Formula  Symmetry  Method  Remark  net spin moment [Bohr magnetons per atom]
cubic double perovskite TaLuPb₂O₆  -  HSE06  -  0.00
PdNbB  Pnma, #62  r²SCAN  -  0.00
Sc5Sb3S  P63/mcm  r²SCAN  -  0.00
FeO  Immm, #71  r²SCAN+U  the magnetic order is undecided  0.00